DFT results

Task: estimate the DFT (PBEsol) result for YZr3Al8 (P3m1, trigonal).
Answer: DOS within ~0.4 eV of EF 0.423 states/eV per atom, G_VRH 86.38 GPa, modulus of elasticity (Hill average) 205.0 GPa, elastic stiffness constant C11 234.3 GPa, elastic stiffness constant C12 47.67 GPa and elastic stiffness constant C13 54.33 GPa

Q: What does N12 give for a neutral Rh vacancy in MgY2Rh (P4/mmm) (32-atom cell, from the pure elements) (remark: doubtful: it includes the strain energy of another functional's geometry)?
A: The E_form is 1.97 eV.

Q: What does MACE-MPA-0 (machine-learned potential) give for TaRuPt4 (F-43m)?
A: The cell volume per atom is 16.3 Å³ per atom.

Task: estimate the DFT (PBEsol) result for the (100) surface plane of CsTiSeS2 (P-1, triclinic) (t_film = 10.8 Å).
Answer: ionization energy 5.05 eV

Q: What does r2SCAN+rVV10 give for the (010) surface plane of BaMnF4 (Cmc21, orthorhombic) (t_film = 7.5 Å) (remark: not the ground state)?
A: The ionization energy is 4.54 eV.

Q: What does hybrid DFT (HSE06) give for gallium incorporated on the indium sublattice (GaIn) in InAl2As3 (Pmn21, orthorhombic) (1/4 substitution)?
A: The substitutional energy is -0.24 eV.

Task: estimate the r2SCAN+D3(BJ) result for a sheet of CaOCl (C2/m) (2 layers).
Answer: ionization energy 7.69 eV

Q: What does DFT (r2SCAN) give for TiV2SnO (Cmcm)?
A: The DOS within ~0.4 eV of EF is 0.630 states/eV per atom.

Task: estimate the DFT (PBEsol) result for Hf6AlAs2 (P-62m, hexagonal).
Answer: heat of formation -0.65 eV atom⁻¹

Task: estimate the mBEEF result for a neutral missing silicon atom (VSi) (next to 1 Ge and 3 Sn) in SnGeSi3 (C2/m, monoclinic) (30-atom supercell, referenced to the pure elements) (remark: doubtful: it includes the strain energy of another functional's geometry).
Answer: E_form 1.57 eV

Q: What does r2SCAN+D3(BJ) give for HfZrS3Te (P-3m1, trigonal)?
A: The lattice parameter a is 3.717 Å and the c-axis length is 24.59 Å.

Task: estimate the hybrid DFT (HSE06) result for a neutral missing lanthanum atom (VLa) (next to 8 La and 4 Sn) in La6SnGe (P4/mmm, tetragonal) (periodic cell with 32 atoms).
Answer: DOS within ~0.4 eV of EF 0.964 states/eV per atom

Task: estimate the DFT (PBEsol) result for tin incorporated on the magnesium sublattice (SnMg) in CaTi2O4-type MgAl2O4 (1/6 substitution).
Answer: substitutional energy 6.02 eV

Q: What does DFT (r2SCAN) give for Sc3Mn2PdGe3 (Amm2, orthorhombic) (remark: not the ground state)?
A: The net spin moment is 0.85 Bohr magnetons per atom.

Q: What does DFT (PBEsol) give for nitrogen incorporated on the oxygen sublattice (NO) in CsK4CuO2Se (P4/mmm, tetragonal) (1/8 substitution)?
A: The calculated largest spacing between adjacent energy levels near the Fermi level is 0.761 eV and the calculated E_gap (HOMO-LUMO) is 0.000 eV.

Q: What does hybrid DFT (HSE06) give for Co3Cu3Ni2 (P2/m) (remark: doubtful: it includes the strain energy of another functional's geometry)?
A: The heat of formation is 0.02 eV atom⁻¹.

Task: estimate the HSE03 result for an isolated sheet of InSe2 (C2/m, monoclinic) (2L).
Answer: ionization energy 5.94 eV

Q: What does OFR2 give for copper incorporated on the cadmium sublattice (CuCd) (site 3 of 3) in Cd3Hg2Se5 (R3m, rhombohedral) (doped with 16.7% copper)?
A: The calculated E_gap (HOMO-LUMO) is 0.000 eV.

Q: What does HSE06+D3 give for LuH2Br (R-3m, rhombohedral)?
A: The cell volume per atom is 14.9 Å³ per atom.

Q: What does hybrid DFT (HSE06) give for a thin (101)-oriented layer of CaCu4Zn4 (roughly 11 angstroms thick, using the ordered phase's crystallographic axes, outermost copper atoms replaced by manganese)?
A: The workfunction is 3.83 eV.

Q: What does hybrid DFT (HSE06) give for the (100) surface plane of Mg3Ge2 (P43212, tetragonal) (t_film = 10.6 Å)?
A: The DOS within ~0.2 eV of EF is 0.176 states/eV per atom.

Q: What does hybrid DFT (HSE06) give for the (110) surface of Hf2Nb2CN3 (P2/m) (8.0 Å film)?
A: The DOS within ~0.2 eV of EF is 0.273 states/eV per atom.

Task: estimate the hybrid DFT (HSE06) result for the (100) surface plane of Ba3SiCl2 (Immm, orthorhombic) (t_film = 4.7 Å).
Answer: calculated energy gap 0.53 eV

Q: What does DFT (r2SCAN) give for tellurium incorporated on the magnesium sublattice (TeMg) (4-fold site) in Mg2SiO4 (Cmc21, orthorhombic) (1/20 substitution) (remark: doubtful: the cell isn't fully relaxed)?
A: The substitutional energy is 9.60 eV.